formula; case; method; Bader charge of F (ground state) [e]; Bader charge of F (with the core hole, counting its charge) [e]; adsorbate's gain of Bader electrons with the core hole (which overstates the charge transfer)
hydroxylated m-HfO2(001) slab with 7.6 bridge-bonded OH per nm² of surface; F atom (bonded to B, and to Hf of the surface) of intact adsorbed BF3, surface concentration Γ = 0.95 nm⁻²; r2SCAN on r2SCAN+rVV10 geometries; -0.81; -0.03; 0.16